## C at the asymmetric 31° grain boundary (-5 -3 4)/(-3 2 1) in θ-CuAl2, lowest configuration found in the search, areal density 3.63 solute atoms/nm²
RPBE results
remark: not checked against measurements; the solute changed the boundary's structure; a lower structure may exist
average segregation energy per solute atom relative to the most stable site in bulk CuAl2 (negative if bound): -0.53 eV

## MoO2I2* → MoOI2* + O* on Mo(111)
harmonic transition-state theory on optB88-vdW//rev-vdW-DF2 results
remark: the same calculation in rev-vdW-DF2 missed its lab check on barriers; it probably has a faster way to split
common logarithm of the reaction probability per molecule striking the surface from the gas at 300 °C: 0.0

## the reaction SiH* → H* + Si* on Ru(0001) precovered with 11.8 F per nm², 1.02 nm² cell
rev-vdW-DF2 results
remark: not checked against measurements; an adsorbed state may be short-lived
reaction energy with each species adsorbed separately: 0.36 eV

## hydroxylated monoclinic HfO2(-111) with 2.3 × 10¹⁴ terminal and 2.3 × 10¹⁴ bridging OH cm⁻², after adsorbing 4.6 × 10¹⁴ HCl cm⁻², cell area 1.31 nm²
r²SCAN+rVV10 results
mean QTAIM (Bader) atomic charge of added H bonded to 1 O: 0.64 e
mean H-O bond length for added H bonded to 1 O: 0.982 Å